Crystal & Space group & System & Method & Remark & VBM depth below vacuum [eV] & expt. \\
\hline
Mg$_2$CdHgTe$_4$ & P3m1 & (11$\bar{2}$0)-oriented surface, 11.4 Å thick layer & HSE06 & - & 5.80 & - \\
SnGe$_2$ & C2/m & (001)-oriented surface, 8.2 Å slab, dangling bonds saturated with H & HSE06 & doubtful: this k-mesh is coarse for a metal & 4.57 & - \\
YFeF6 & C2/m & sheet, 1 layer & HISS & - & 11.30 & - \\
TlHBr$_2$ & - & (100) film, slab thickness of about 7 Å, indexed in the ordered cell, Br atoms nearest the surface replaced with I & HSE06 & - & 6.31 & - \\
GaSe & C2/m & sheet, 1-layer slab & r²SCAN+D3(BJ) & - & 5.78 & GaSe (phase not stated): ionisation energy = 5.4 eV \\
CdO & P63/mmc & (0001) surface, 11.8 Å film & PBEsol & - & 5.24 & - \\
KNaHg2Br6 & R-3 & (11-20) surface, 14.2 Å film & HSE12+SOC & - & 7.57 & - \\
HfPt2S6 & R-3 & sheet, 2 layers & HISS+SOC & - & 7.10 & - \\